compound	space group	case	method	result
Li2BaSrSb2	P-3m1	(11-20) surface, 7.2 Å film	HSE	calculated smallest direct gap 1.276 eV
tetragonal MnGe$_{2}$	I4/mcm	-	r²SCAN	density of states within about 0.4 eV of the Fermi level 0.429 states/eV per atom; spin polarisation near the Fermi level -22.88 %; largest spin moment on one atom 2.270 μB
monoclinic La$_{2}$ScZrAs$_{4}$	P2/m	neutral lanthanum vacancy (site 1 of 2), 32-atom cell, from the pure elements	r²SCAN	formation energy 4.5 eV
Ca8RhAg2	C2/m	-	GGA-PBEsol	density of states within about 0.4 eV of the Fermi level 0.874 states/eV per atom